Computed values

Mg4Hf4SbAs3 [Amm2] by optB88-vdW => density of electronic states g(E) within roughly 0.4 eV on either side of the Fermi level 0.418 states/eV per atom
La2GaTe(11-20) surface [R-3m], film 6.5 angstroms in thickness by hybrid DFT (HSE06) => computed energy gap 0.0 eV
Cu2HfS3 [C2/m], (110) surface, 7.2 Å film by SOGGA => electron affinity 4.2 eV
InBiTe2 [R3m] by hybrid DFT (HSE06) => formation energy per atom -0.2 eV/atom